We ran HSE06 on a neutral Ag-on-Zn antisite in Ag3ZnAl6 (P-3m1) (40-atom cell) and found that its density of states within about 0.4 eV of the Fermi energy is 0.271 states/eV per atom.